HfZr2S2TeSe3 [#8] / MACE-MPA-0 (machine-learned potential) (remark: doubtful: it includes the strain energy of another functional's geometry) / formation energy referenced to the Cm phases of HfZr2S2Se4 and HfZr2S2Te4 3.154 meV atom⁻¹
HfZr2S2Te2Se2 [Cm] / HSE12s (remark: doubtful: it includes the strain energy of another functional's geometry) / formation energy referenced to the Cm phases of HfZr2S2Se4 and HfZr2S2Te4 5.209 meV atom⁻¹